{"formula": "Cs1 In1 Te3", "sg": "P2_1/c", "xc": "DFT (PBEsol)", "lattice constant a [angstrom]": 7.888, "c [angstrom]": 7.836, "density [g/cm³]": 5.211, "average nearest-neighbour interatomic distance [angstrom]": 2.996, "lattice angle β of the conventional cell [°]": 96.79, "shortest interatomic contact [angstrom]": 2.779}
{"formula": "alpha-AgAlO2", "case": "Ge_Al center, 1 out of 7", "xc": "DFT (PBE)", "lattice constant a [angstrom]": 2.910, "c [angstrom]": 18.98, "average distance from the dopant site to its 6 nearest neighbors [angstrom]": 1.937, "relative change in mean atomic volume [%]": 2.456}